Computed values

| formula | symmetry | case | functional | remark | result |
|---|---|---|---|---|---|
| zinc-blende InP | F-43m | Se on P's site next to a vacancy of In, charge -2, atom: Se with 3 In at 2.65 Å, part of the defect | HSE06 ΔSCF on r²SCAN geometries | such values missed their lab check, which had only other elements; one k-point can split like atoms by about 0.3 eV | Se 3d XPS chemical shift vs. Se on the P site (q = +1) -1.21 eV |
| zinc-blende ZnSe | F$\bar{4}$3m, no. 216 | selenium-site chlorine next to a hydrogen interstitial (Cl$_\text{Se}$–H$_\text{i}$), charge 0, atom: Se with 4 Zn at 2.44 to 2.47 Å, 4.0 Å from the defect | HSE06 ΔSCF on r²SCAN geometries | such values missed their lab check, which had only other elements | binding-energy shift of the Se 3d photoemission peak from its position in the defect-free material 0.11 eV |
| monoclinic ZrO2 | P21/c | Se on O's site, charge +2, on the O site with 3 Zr at 2.05 to 2.16 Å, atom: Se with 2 O at 1.92 to 2.28 Å and 6 Zr at 2.52 to 3.52 Å, part of the defect | PBEsol ΔSCF on r²SCAN geometries | such values missed their lab check, which had only other elements | Se 3d XPS chemical shift vs. Se on the O site (q = 0) 2.34 eV |
| 2H-tungsten diselenide | - | selenium-site phosphorus next to tungsten-site rhenium (PSe–ReW), 2H polytype, at the measured lattice, charge 0, atom: Se with 1 Re at 2.51 Å, 2 W at 2.52 to 2.53 Å and 1 P at 3.22 Å, 2.5 Å from the defect | PBEsol ΔSCF on r²SCAN geometries | such values missed their lab check, which had only other elements | binding-energy shift of the Se 3d photoemission peak from its position in the defect-free material 0.16 eV |
| silicon-I | - | substitutional selenium next to substitutional tellurium (SeSi–TeSi), charge +2, atom: Se with 3 Si at 2.40 Å, part of the defect | HSE06 ΔSCF on r²SCAN geometries | such values missed their lab check, which had only other elements; one k-point can split like atoms by about 0.3 eV; less sure, as charge may have moved towards the hole | Se 3d XPS chemical shift vs. Se on the Si site (q = 0) 0.37 eV |